Compound & Space group & Theory & Remark & Result \\
\hline
monoclinic niobium molybdenum telluride NbMoTe₄ & Pm, monoclinic & r²SCAN+rVV10 & metallic, and in good metals electrons carry most of the heat & ratio of bulk to shear moduli (K/G) 1.43; longitudinal acoustic velocity 3.23 km s⁻¹; vt 1.94 km s⁻¹; average sound velocity 2.15 km s⁻¹; Debye temperature θD 215 K; minimum phonon thermal conductivity 0.45 W/mK \\
monoclinic lithium cerium protactinium selenide Li₃Ce₂PaSe₆ & C2/m, monoclinic & r2SCAN meta-GGA & - & ΔHf -1.77 eV per atom \\